First-principles data

AgCu (Pm-3m) was studied in PBEsol+SOC (remark: doubtful), where its mean Fermi velocity equals 10.41 10⁵ m/s.
Within optB88-vdW, L12 Pt3Ag (-1% uniaxial strain along [110]) is found to have a mean Fermi velocity of 4.017 10⁵ m/s, an energy relative to the unstrained cell of 0.878 meV/atom and a uniaxial stress, positive in tension of -1.811 GPa.
Within PBEsol, CaLa2Ru (P4/mmm) (remark: doubtful) is found to have a mean Fermi velocity of 2.378 10⁵ m/s.
Within MS-B86bl, TiPtGe (P-6m2) (remark: doubtful) is found to have a mean Fermi velocity of 2.745 10⁵ m/s.
SrNi2Cd (R-3m) was studied in LDA (remark: doubtful), where its mean Fermi velocity equals 5.029 10⁵ m/s.
AuPd (I41/amd) (on the lattice of PtPd) was studied in LAK (remark: doubtful), where its mean Fermi velocity equals 4.109 10⁵ m/s.
Within SOGGA11, Ba2IrCu (R3m) (remark: doubtful) is found to have a mean Fermi velocity of 2.294 10⁵ m/s.
Within r2SCAN+SOC, TaAu (P4/nmm) is found to have a mean Fermi velocity of 5.318 10⁵ m/s.